First-principles data

crystal, symmetry, system, functional, result
tetragonal ordered Cd0.25Hg0.75Te, "I-42m, #121", -, r2SCAN, highest zone-center phonon frequency of the computed cell 146.5 1/cm
tetragonal BeMnO4Zn2, "I-42m, #121", under uniaxial strain of -2.4% in the [110] direction, CAM-B3LYP, total magnetic moment per atom 0.62 μB/atom